DFT results

According to GGA-PBEsol, a nanosheet of NbZrS2Te2 has a density of states within about 0.2 eV of the Fermi level of 0.574 states/eV per atom.
According to vdW-DF-cx, the rubidium niobium fluoride RbNbF3 (space group Pm-3m, #221) (under an applied pressure of 12 GPa) has a density of states within about 0.2 eV of the Fermi level of 0.955 states/eV per atom.